Computed values

monoclinic arsenic telluride, interstitial carbon atom by DD-RSH-CAM (remark: this charge state isn't settled) -> d$_{NN}$(C–As) at q = -2 1.95 Å